Compound	Case	Theory	Remark	Mole fraction (at the temperature where the vapor pressure is 1 Torr)
gaseous Hg2I4 in the saturated vapor over solid HgI2	layered structure, space group P42/nmc, 2 formula units per primitive cell	rev-vdW-DF2	this method missed its lab check on differences between like compounds; melting and decomposition are ignored; the volume may be wrong, to judge by measurements; this functional's sublimation energies depend on the pseudopotentials	2.3e-05
gaseous GaC12H33OSi3 in the saturated vapor over solid Ga2(C4H11OSi)2(CH2SiMe3)4 (C4H11OSi has SMILES C[Si](C)(C)C[O-], CH2SiMe3 has SMILES C[Si](C)(C)[CH2-])	molecular crystal, space group P1̄, Z = 2 in the primitive cell	PBE0-D4//rev-vdW-DF2	the same calculation in rev-vdW-DF2 missed its lab check on differences between like compounds; melting and decomposition are ignored; this method overstates metal-organics' vapor pressures, on average over tenfold	8.2e-05
gaseous ZnC7H14O2 in the saturated vapor over solid Zn4(C5H9O2)4(Et)4 (C5H9O2 has SMILES [O-]CC1CCCO1)	molecular crystal, space group I41/a, 2 formula units per primitive cell	PBE0-D4//rev-vdW-DF2	the same calculation in rev-vdW-DF2 missed its lab check on differences between like compounds; melting and decomposition are ignored; this method overstates metal-organics' vapor pressures, on average over tenfold	0.060
gaseous ZnBr2 in the saturated vapor over solid ZnBr2	framework structure, space group I41/acd, 16 formula units per primitive cell	rev-vdW-DF2	this method missed its lab check on differences between like compounds; melting and decomposition are ignored; this functional's sublimation energies depend on the pseudopotentials	1
gaseous Be2Cl4 in the saturated vapor over solid BeCl2	framework phase, space-group symmetry I41/acd, 16 f.u. in the primitive cell	r2SCAN-D4//rev-vdW-DF2	the same calculation in rev-vdW-DF2 missed its lab check on differences between like compounds; melting and decomposition are ignored	0.41